Computed values

crystal & space group & case & theory & remark & formation enthalpy [eV per atom] \\
\hline
Sc₄Te₅Se & C2, No. 5 & - & r2SCAN meta-GGA & - & -1.5 \\
Ta₆Cr₅Mn & Immm, No. 71 & - & SevenNet-0 (machine-learned potential) & - & -0.2 \\
Sn₂PtS₆ & C2/m, No. 12 & two-dimensional structure, thickness 1 layer & r2SCAN+D3(BJ) & - & -0.5 \\
AlIn₂Si₃C₃N₃ & P31m, No. 157 & - & MACE-MPA-0+D3(BJ) (machine-learned potential) & - & -0.4 \\
La₂SnGe₂ & P4/mbm, No. 127 & - & revTPSS & doubtful: it includes the strain energy of another functional's geometry & -0.9 \\
Zr₂MoGe₂ & P4/mbm, No. 127 & - & PET-OMat-S (machine-learned potential) & - & -0.7 \\
HfZr2Cr2N5 & C2/m & - & HSE06 hybrid DFT & doubtful: it includes the strain energy of another functional's geometry & -1.3 \\
MnSnSe₄ & P2/m, No. 10 & two-dimensional structure, thickness 1 layer & r2SCAN meta-GGA & doubtful: it includes the strain energy of another functional's geometry & -0.5 \\
RbSbS₂ & P1̄, No. 2 & - & r2SCAN meta-GGA & - & -0.9 \\
Ca₄Zn₃In & I4/mmm, No. 139 & - & N12 & doubtful: it includes the strain energy of another functional's geometry & -0.2 \\
YPd2Sn & Fm-3m & - & DFT (PBEsol) & - & -0.9 \\
La2AuGe & Fm-3m & - & WC & doubtful: it includes the strain energy of another functional's geometry & -0.7 \\
Mg₂MnSe₃ & Imm2, No. 44 & - & optPBE-vdW & not the ground state; doubtful: it includes the strain energy of another functional's geometry & -1.0 \\
CaIrP & I4₁md, No. 109 & - & DFT (PBEsol) & - & -0.9 \\
Zr₆RuS & P1̄, No. 2 & - & PBEsol+SOC & doubtful: it includes the strain energy of another functional's geometry & -0.5 \\
TaNbNi2Pt2 & Pmm2 & - & HSE06 hybrid DFT & doubtful: it includes the strain energy of another functional's geometry & -0.5 \\
Tl2Po & P3 & - & DFT-LDA & - & -0.2 \\
Ca₄Ag₁₆BiSb₃ & P4̄3m, No. 215 & - & OFR2 & - & -0.2 \\
Na₂Li₂PbSb₂ & R3̄m, No. 166 & - & r2SCAN meta-GGA & - & -0.5 \\
TiAl₃Co₂Cu₄ & Amm2, No. 38 & - & r2SCAN meta-GGA & - & -0.4 \\
Ti4Mn2FePd & I-4m2 & - & SevenNet-0 (machine-learned potential) & - & -0.5 \\
Au3Sn3BiSb2 & P1 & - & r2SCAN meta-GGA & - & 0.0 \\
NiBi2O6 & P42/mnm & - & DFT-LDA & doubtful: it includes the strain energy of another functional's geometry & -1.0 \\
Sc₅GeTe₄ & I4/m, No. 87 & - & PET-OMat-S (machine-learned potential) & - & -1.1 \\
Mg₄La₄Bi₃SbO₂ & Amm2, No. 38 & - & DFT (PBEsol) & - & -1.3 \\
TiCoSi₄ & R3̄m, No. 166 & - & SevenNet-l3i5 (machine-learned potential) & - & -0.4 \\
HgZn₄S₃Se₂ & Imm2, No. 44 & - & vdW-DF-cx & - & -0.7 \\
Cu₃Ag₆Pd₃Sn₄ & Cm, No. 8 & - & GAM & doubtful: it includes the strain energy of another functional's geometry & -0.2 \\
Ni₂AuIn₄ & R3̄m, No. 166 & - & DFT-LDA & doubtful: it includes the strain energy of another functional's geometry & -0.1 \\
Cs₂MgBr₄ & I4/mmm, No. 139 & - & HSE06 hybrid DFT & - & -1.9 \\
Ta₈Ru & I4/mmm, No. 139 & - & DFT-LDA & doubtful: it includes the strain energy of another functional's geometry & -0.1 \\
Co₃Ni₅ & P2/m, No. 10 & - & SevenNet-l3i5 (machine-learned potential) & - & 0.0 \\